| crystal | space group | theory | remark | bulk modulus [GPa] |
|---|---|---|---|---|
| CrMoN2 | Cm | SevenNet-l3i5 (machine-learned potential) | - | 298 |
| CoIrGeSi | Pmn21, orthorhombic | MACE-MPA-0 (machine-learned potential) | doubtful: it relaxed to a cell whose proportions differ from the given one's by over 8% | 173 |